With LAK ΔSCF on r2SCAN geometries, we obtain for an O atom (of a hydroxyl; neighbours Zn at 2.02 Å (which has 4 O), In at 2.19 Å (6 O), In at 2.35 Å (6 O); H at 0.990 Å; 0.99 Å from the defect) at interstitial H (charge +1; as a hydroxyl; nearest metals Zn at 2.3 Å, In at 2.6 Å, In at 2.6 Å, In at 2.6 Å and In at 3.0 Å) in amorphous In-Ga-Zn-O (In:Ga:Zn = 3:1:1) (remark: a learned potential made the glass; the structure isn't a minimum in HSE06; includes a lasting rearrangement of the glass; without the cell's charged background, about 0.2 eV higher per unit of positive charge) an O 1s XPS binding energy shift vs. the mean over O atoms in the defect-free film of 2.02 eV.

With binary-encounter-Bethe (BEB) theory on G0W0 levels//ωB97X-D3(BJ), we obtain for gaseous SiF3(OCH2CF3) (name: trifluoro(2,2,2-trifluoroethoxy)silane) (remark: not checked against measurements) an electron collisional ionisation rate coefficient in a Maxwellian plasma with kT_e = 2 eV of 3.5e-17 m³/s, an electron collisional ionisation rate coefficient in a Maxwellian plasma with kT_e = 3 eV of 5.8e-16 m³/s, an electron collisional ionisation rate coefficient in a Maxwellian plasma with kT_e = 5 eV of 6.7e-15 m³/s and an electron collisional ionisation rate coefficient in a Maxwellian plasma with kT_e = 10 eV of 5.6e-14 m³/s.